1. Ti₃VS₃Se₅ (P3m1): HSE06+D3(BJ) computed band gap 0.00 eV
2. AsS₂ (C2/m), [010] axis strained by +2%, remaining dimensions unchanged: HSE06+D3 computed band gap 1.48 eV
3. TiNi2Ga (P4/mmm): MS1 computed band gap 0.00 eV
4. Ca₂NbIrO₆ (Fm3̄m): HSE06 computed band gap 3.12 eV
5. La2GaAl2Sn (Ama2): PBEsol computed band gap 0.00 eV
6. RbIBr6 (R-3m): AM05 computed band gap 0.70 eV
7. Ag₃AsS₄ (Pmn2₁), (100)-plane biaxial strain: +1%: r2SCAN+D4 computed band gap 0.86 eV
8. Au₂GaTe₃ (Cc): PBEsol computed band gap 0.00 eV
9. Ta₃C (Cmcm), in the V₃C lattice: r²SCAN computed band gap 0.00 eV
10. C20H12As4S4 (C2/c): DD-RSH-CAM computed band gap 2.05 eV
11. CeInOSe₂ (P4/nmm): r2SCAN+SOC computed band gap 0.00 eV
12. Y2OsPt3Si4 (P-4m2), +1.2% biaxial strain in the (001) plane: r²SCAN computed band gap 0.00 eV